Crystal & Symmetry & Case & Method & Result \\
\hline
Cr$_4$W$_4$Ta & I4/mmm, #139 & at 12 GPa & DFT-r2SCAN & density of states N(E) averaged over approximately E$_F$ ± 0.2 eV 0.492 states/eV per atom \\
Sn$_2$TaSSe$_5$ & P3m1, #156 & -2.25% biaxial strain in the (0001) plane & HSE06+D3(BJ) & density of states N(E) averaged over approximately E$_F$ ± 0.2 eV 0.185 states/eV per atom \\
TiAu3 & Pmmn & - & MS0 & density of states N(E) averaged over approximately E$_F$ ± 0.2 eV 0.572 states/eV per atom \\
CdLiRb$_2$F$_6$ & Fm$\bar{3}$m, #225 & +1% biaxial strain in the (001) plane & optB88-vdW & density of states N(E) averaged over approximately E$_F$ ± 0.2 eV 0.878 states/eV per atom; strain energy E$_s$ 0.816 meV/atom; mean in-plane stress (negative in compression) 0.667 GPa \\